Calculated properties

compound, space group, case, functional, remark, result
MgAuZn2, I4/mmm, "(100)-oriented surface, 8.1 Å thick film", PET-MAD-S 1.6 (machine-learned potential), -, surface energy 1.11 J/m²
La2Al4SnSi3, Amm2, -, PET-OMat-S (machine-learned potential), doubtful: it relaxed to a cell whose proportions differ from the given one's by over 8%, shear modulus (Hill average) 17.58 GPa; Young's modulus (Hill average) 48.56 GPa; highest zone-centre vibration of the computed cell 334.8 cm⁻¹; energy of mixing from LaAl2Si2 and LaAl2Sn2 in the I4/mmm structure 24.46 meV/atom; Poisson's ratio (Hill average) 0.382; longitudinal speed of sound in a polycrystal 4.443 km/s
ordered Mg0.5Zn0.5Se, P3m1, -, GGA-PBEsol, -, energy of formation -0.92 eV per atom
ZrFe6Ge6, P6/mmm, "neutral Fe_Ge center (site 2 of 3), pure-element reservoirs, 39-atom supercell", GGA-PBEsol, not the ground state, defect formation energy 0.96 eV
Mg2RhAu, Fm-3m, -, HSEsol, -, density of states within about 0.4 eV of the Fermi level 0.318 states/eV per atom
Cd4Hg2S3Se3, Pmm2, "In_Cd center (site 4 of 4), 1-in-8 replacement", HSE06 hybrid DFT, -, calculated widest gap near the Fermi level 0.721 eV; calculated gap between filled and empty levels 0.000 eV
M'-type GdTaO4, -, "Cd_Gd center, 1-in-4 replacement", GGA-PBEsol, -, lattice constant a 5.129 Å; lattice constant b 5.546 Å; lattice constant c 5.301 Å; mean distance from the doped site to its 8 nearest neighbours 2.439 Å; change in volume per atom 0.503 %
CsK2Br3, Immm, -, PET-OMat-S (machine-learned potential), -, lowest optical phonon at the zone centre (negative if imaginary) 37.40 cm⁻¹
Fe5Ni4, I4/mmm, "Co_Fe center (next to 4 Fe and 8 Ni), 1-in-15 replacement", PBEsol+DMFT, -, largest lasting moment of a d shell in the paramagnet 2.167 μB; largest instantaneous moment of a d shell 2.560 μB
Mg4LaGa3, P4/mmm, "neutral Ga vacancy (9-fold site), 32-atom cell", vdW-DF-C09, -, density of states within about 0.4 eV of the Fermi level 0.404 states/eV per atom
Ca2PdNi3As4, P-4m2, "neutral Ca vacancy, 30-atom cell, from the pure elements", r2SCAN meta-GGA, -, defect formation energy 3.69 eV
perovskite YGaO3, Pnma, -, vdW-DF3-opt1, -, calculated widest gap near the Fermi level 3.877 eV; calculated gap between filled and empty levels 3.877 eV
V2AgO6, P-1, -, PBEsol+U, -, calculated band gap 0.15 eV
Sr3Ag2In9, C2/m, "neutral H_i center, 28-atom host supercell", DFT-LDA, -, density of states within about 0.4 eV of the Fermi level 0.307 states/eV per atom
Mg5YPt, Cmcm, "Cd substituting for Mg (10-fold site), 1 in 30", HSE06 hybrid DFT, -, density of states within about 0.4 eV of the Fermi level 0.403 states/eV per atom
Sr2Pd3Au3Ga2, C2/m, -, SCAN, doubtful: it includes the strain energy of another functional's geometry, energy of mixing from SrAu3Ga and SrPd3Ga in the P4/nmm structure -31.01 meV/atom
Li2O, Fm-3m, "(311) surface, 13.8 Å film", DFT-LDA, -, calculated smallest direct gap 3.064 eV
TiRh5, Cmmm, "(100)-oriented surface, 7.6 Å thick film", DFT-LDA, -, density of states within about 0.2 eV of the Fermi level 1.369 states/eV per atom
RuIr2Si2, P-3m1, "Au_Ir center, 1-in-12 replacement", HISS, -, density of states within about 0.4 eV of the Fermi level 0.241 states/eV per atom
ZrTi2Fe3, P4/mmm, "Co_Fe center (next to 6 Fe, 4 Ti and 4 Zr), 1-in-12 replacement", BEEF-vdW, doubtful, net spin moment of the cell 1.179 μB
Pt5In2, Cccm, "(010)-oriented surface, 12.2 Å thick film", GGA-PBEsol, -, work function 4.95 eV
Ti3GaC, C2/m, -, PET-MAD-S 1.6 (machine-learned potential), without LO-TO splitting, top optical phonon 624 cm⁻¹
Mg5Au3, I4/mcm, "(101)-oriented surface, 11.9 Å thick film", GGA-PBEsol, -, work function 3.84 eV
BaGeP2, I-42d, -, MACE-MPA-0 (machine-learned potential), -, elastic constant C44 15.68 GPa; Poisson's ratio (Hill average) 0.330; longitudinal speed of sound in a polycrystal 4.271 km/s; transverse speed of sound in a polycrystal 2.152 km/s; elastic Debye temperature 240.7 K
TiPt8, I4/mmm, "Au_Pt center (next to 11 Pt and 1 Ti), dopant: Au, 4.17%", r2SCAN meta-GGA, -, density of states within about 0.4 eV of the Fermi level 0.798 states/eV per atom
MgCd2Sn3O6, P1, "N_O center (next to 2 Cd and 2 Sn), 1-in-12 replacement", r2SCAN+D3(BJ), -, lattice constant a 5.505 Å; lattice constant b 5.457 Å; lattice constant c 7.921 Å; mean distance from the doped site to its 4 nearest neighbours 2.175 Å; change in volume per atom 0.018 %
MnPd6Sb, P4/mmm, -, PET-OMat-S (machine-learned potential), -, volume 15.8 Å³ per atom
In2AlP3, Cm, "(010)-oriented surface, 6.1 Å thick film", TASK, -, ionization potential 5.62 eV
In3GaAl2As6, Cm, "Ge_In center (site 2 of 3), 1-in-9 replacement", r2SCAN meta-GGA, -, lattice constant a 13.80 Å; lattice constant b 4.149 Å; lattice constant c 11.78 Å; mean distance from the doped site to its 4 nearest neighbours 2.540 Å; change in volume per atom -0.324 %
YSc4Hf, Amm2, "(010)-oriented surface, 9.8 Å thick film", GGA-PBEsol, -, work function 3.13 eV
Si2Se, -, "neutral Se_Si center (next to 2 Se and 2 Si) in a sheet, in the selenium-rich limit, using a cell of 24 atoms", GGA-PBEsol, -, defect formation energy 1.52 eV
Hf2MoZn2, Cmmm, "Ti substituting for Mo, 1 in 7", N12, doubtful: it includes the strain energy of another functional's geometry, substitution energy -0.01 eV